Computed values

According to r²SCAN, cubic TiNbMo2 (space group Fm-3m, no. 225) has a spectral reflectance R(λ) at 450 nm of 55 %, a spectral reflectance R(λ) at 550 nm of 54 %, a spectral reflectance R(λ) at 633 nm of 56 % and a spectral reflectance R(λ) at 650 nm of 56 %.
According to r²SCAN, rhombohedral Ca2Pd6BSb (space group R-3m, no. 166) has a B0 of 101 GPa.
According to r²SCAN, Zr4TiZn3 (space group P4/mmm) has an elastic stiffness constant C11 of 137 GPa, an elastic stiffness constant C12 of 90.7 GPa, an elastic stiffness constant C13 of 94.9 GPa, an elastic stiffness constant C33 of 128 GPa, an elastic stiffness constant C44 of 61.5 GPa and an elastic stiffness constant C66 of 53.8 GPa.
According to r2SCAN+rVV10, monoclinic K3Pb2ZrS6 (space group C2/m, no. 12) has a formation enthalpy of -1.3 eV per atom.
At the r2SCAN+U level, rutile-type CoF2 shows an average Bader volume of Co of 9.3 Å3 and an average Bader volume of F of 12.9 Å3.
At the r²SCAN level, monoclinic KC3O4N3 (space group C2/m, no. 12) shows a Vzz(K) of 1.82 ×10²¹ V/m², an EFG asymmetry parameter η at the K site of 0.34, an absolute value of the nuclear quadrupole coupling constant of potassium of 2.66 MHz and a highest pure quadrupole resonance frequency of potassium of 1.36 MHz.
At the r²SCAN level, NbMnGe (space group P-62m) shows a B0 of 153 GPa.
At the r²SCAN level, the 193Ir Mössbauer spectrum of tetragonal Sr2Ir3ZnGe4 (space group P-4m2, no. 115) shows a mean IS (vs. metallic Ir) of 0.49 mm/s.
At the r²SCAN level, tetragonal NdRh2P2 (space group P4/nmm, no. 129) shows an ωp of 3.43 eV, a root mean square (RMS) electron velocity on the Fermi surface of 3.97 ×10⁵ m/s, a ρλ of 18.3 ×10⁻¹⁶ Ω m², a minimum plasma frequency of 2.62 eV, a ħω_p (max) of 3.77 eV and a figure of merit ρλ along the optimal transport axis of 15.7 ×10⁻¹⁶ Ω m².
At the r2SCAN+rVV10 level, BaScTe2F (space group P4/mmm) shows a modulus of elasticity in shear of 34.4 GPa, an elastic modulus (E) of 85.6 GPa, a Poisson ratio of 0.25, a density of 5.42 g/cm³, an inverse volume compressibility of 55.9 GPa and a universal anisotropy of 0.40.
At the r2SCAN+U+rVV10 level, monoclinic C4H14Br2N2NiO6 (space group P2_1/c, no. 14) shows a formation enthalpy of -0.8 eV per atom.
At the r2SCAN+U level, trigonal RbCrMo2O8 (space group P-3, no. 147) shows a V/N of 17 Å^3/atom.
At the r2SCAN+rVV10 level, orthorhombic Li2S2O6·2H2O (space group Pnma, no. 62) shows a hole mass along the a-axis of 7.1 mₑ, a m*h,∥c of 13 mₑ and a b-axis hole mass mh,b of 50 mₑ.
According to r²SCAN, monoclinic Mo2NiPd8 (space group C2/m, no. 12) has a NN Mo–Mo separation of 2.64 Å, a shortest Mo–Pd bond length of 2.68 Å, a NN Pd–Pd separation of 2.70 Å and a shortest Ni–Pd bond length of 2.71 Å.
At the r2SCAN+rVV10 level, CaSc2Se4 (space group P2/m) shows a modulus of elasticity in shear of 35.2 GPa, an elastic modulus (E) of 86.3 GPa, a Poisson ratio of 0.22, a density of 4.22 g/cm³, an inverse volume compressibility of 51.4 GPa and a universal anisotropy of 0.45.
At the r²SCAN level, tetragonal Hf2PdCu3Al2 (space group P-4m2, no. 115) shows a CIELAB lightness of 73, an a* coordinate in CIELAB color space of 4, a yellowness (b*) of 10 and a CIELAB chroma C* of 11.